Calculated properties

bilayer of H-WSeTe (Se-W-Te from the bottom) in AbA AbA stacking, sites labeled bottom to top, uppercase for anions and lowercase for cations | rev-vdW-DF2 (remark: not checked against measurements; sensitive to the choice of valence shells) | energy relative to AbA BcB stacking 85.13 meV per unit cell | interlayer spacing between the facing atomic planes 3.948 Å